* Ga₆Se₇ (space group P2₁/m, No. 11): PBEsol ΔH_f -0.45 eV atom⁻¹
* SnSi₂CGe₂ (space group I4̄m2, No. 119): PBEsol ΔH_f 0.40 eV atom⁻¹
* Mg₄PbSiO₈ (space group F4̄3m, No. 216): SCAN ΔH_f -2.59 eV atom⁻¹
* Sn₂Si₄As₃P₃, atomically thin sheet: r²SCAN (remark: doubtful: it includes the strain energy of another functional's geometry) ΔH_f -0.04 eV atom⁻¹
* TlInN2 (space group P3m1): PBEsol ΔH_f 0.40 eV atom⁻¹
* LiInC12 (space group P6/mmm): PET-MAD-S 1.6 (machine-learned potential) ΔH_f -0.03 eV atom⁻¹
* Pt6Ge2Si (space group P-6): r²SCAN ΔH_f -0.45 eV atom⁻¹
* YFe₄Al₈ (space group I4/mmm, No. 139): PBEsol ΔH_f -0.45 eV atom⁻¹
* Fe₄CoNi₃ (space group P4mm, No. 99): revPBE (remark: doubtful: it includes the strain energy of another functional's geometry) ΔH_f 0.03 eV atom⁻¹
* TiSi3O8 (space group C2/m): SevenNet-l3i5 (machine-learned potential) ΔH_f -2.66 eV atom⁻¹
* Fe₅GaC₂ (space group I4/mcm, No. 140): PBE ΔH_f 0.22 eV atom⁻¹
* KScZr₂O₆ (space group P4/mmm, No. 123): PBE ΔH_f -2.85 eV atom⁻¹
* ordered Sc₀.₈Ga₀.₂N (space group R3̄m, No. 166): MACE-MPA-0 (machine-learned potential) ΔH_f -1.58 eV atom⁻¹
* In₄P₂BiSb (space group Pmm2, No. 25): PBE ΔH_f -0.09 eV atom⁻¹
* KCuAgI₃ (space group Pmm2, No. 25): PET-MAD-S 1.6 (machine-learned potential) ΔH_f -0.83 eV atom⁻¹
* BaRh₂B₂ (space group I4/mmm, No. 139): PBEsol (remark: doubtful: it includes the strain energy of another functional's geometry) ΔH_f -0.48 eV atom⁻¹
* YScSn (space group I4/mmm): PBE ΔH_f -0.66 eV atom⁻¹
* InGa₃Se₃S (space group P3m1, No. 156): LDA (remark: doubtful: it includes the strain energy of another functional's geometry) ΔH_f -0.54 eV atom⁻¹
* W₄GaS₈ (space group F4̄3m, No. 216): PBE ΔH_f -0.67 eV atom⁻¹
* Bi₂TiAlO₆ (space group P4/mmm, No. 123): MACE-MPA-0 (machine-learned potential) ΔH_f -2.14 eV atom⁻¹
* SbAuNiSn (space group P3m1, No. 156): PET-OMat-S (machine-learned potential) ΔH_f -0.21 eV atom⁻¹
* Al3B3N5Sb (space group Cm): PET-MAD-S 1.6 (machine-learned potential) ΔH_f -0.69 eV atom⁻¹
* WGa₄ (space group Immm, No. 71): PBE ΔH_f 0.26 eV atom⁻¹
* RuCoNiSi₆ (space group P3m1, No. 156): r²SCAN (remark: doubtful: it includes the strain energy of another functional's geometry) ΔH_f -0.35 eV atom⁻¹